Sr2TeBr2 (R-3m), sheet, 3 layers by r²SCAN => electron affinity 2.8 eV
SrSiO3 (Pna21), (010) surface, 16.9 Å film by HLE17 => electron affinity 1.7 eV